Calculated properties

compound & case & theory & remark & net Al growth per cycle (400 °C) [atoms/nm²] & net Cu growth per cycle (400 °C) [atoms/nm²] \\
\hline
thermal ALD of CuAl2 on Al/Cu-terminated θ-CuAl2(101) from [Cu(iPr-amd)]2, then AlI3, then H2 & doses: 10 Pa for 2 s then 100 Pa for 10 s then 100 Pa for 10 s, with 5 s purges, iPr-amd: N,N'-diisopropylacetamidinate & a mean-field microkinetic model on RPBE//rev-vdW-DF2 (worse than guessing on published processes) & this model missed its lab check; growth from the precursor alone may be false; the precursor already loosens a ligand as it lands; the model has no sink for the precursor's carbon, so any that stays limits growth; saturation is unsure, as dense layers rebuild the surface; etching; that may be false, as this functional puts deposition too far uphill; the amount may depend on the film's assumed reach; etching may be this functional's error & -9.9 & -5.0 \\